optB86b-vdW on r²SCAN geometries run on molybdenum phosphide (MoP) (P6̄m2), interstitial Re (Reᵢ) diffusion (remark: not checked against measurements) finished: migration barrier (within the (001) plane) = 0.69 eV, migration barrier (in all three dimensions) = 1.10 eV, solution energy at the highest saddle (against bulk Re) = 8.08 eV
RPBE on r²SCAN geometries run on hafnium (Hf) (P6₃/mmc), Cd diffusion via vacancies, substituting for Hf, as a complex with a vacant Hf site (remark: not checked against measurements) finished: migration barrier (within the (001) plane) = 0.88 eV, upper bound on the migration barrier (in all three dimensions) = 1.04 eV, top of the highest hop in which the guest moves (above the lowest guest-vacancy pair) = 0.88 eV, solute-vacancy binding energy (positive if they attract) = 0.10 eV
PBEsol on r²SCAN geometries run on ScAl (Pm-3m), Ca migration by the vacancy mechanism, on Sc's site, paired with a vacancy of Sc (remark: not checked against measurements; the whole cell distorts, so it may depend on the cell's size; an upper bound; activation energies built on it missed their lab check) finished: migration barrier (in all three dimensions) = 1.78 eV, top of the highest hop in which the guest moves (above the lowest guest-vacancy pair) = 1.32 eV
r²SCAN run on Ti₂AlC (P6₃/mmc), La diffusion via vacancies, substituting for Al, as a complex with a vacant Al site (remark: not checked against measurements; activation energies built on it missed their lab check) finished: migration barrier (within the (001) plane) = 0.65 eV, top of the highest hop in which the guest moves (above the lowest guest-vacancy pair) = 0.16 eV